| compound | symmetry | system | method | remark | result |
|---|---|---|---|---|---|
| beta-Si3N4 | P63/m | C on N's site, charge 0, spin 1/2, on the N site with 3 Si at a mean 1.73 Å, about C3h symmetry, nucleus: Si with 4 N at 1.73 Å, 4.32 Å from the atom with the most spin, mean of 6 alike | HSE06 | the isotropic part lacks core polarization | A_iso(²⁹Si) -0.93 MHz; ²⁹Si anisotropic hyperfine parameter b (with A∥ = a + 2b) -0.30 MHz |
| cubic Sc2O3 | Ia-3 | interstitial B | r2SCAN with HSE06 band edges | a lower state may be missing; such peaks were too low in GaN | vertical emission energy for radiative hole capture by the +1 state 1.72 eV |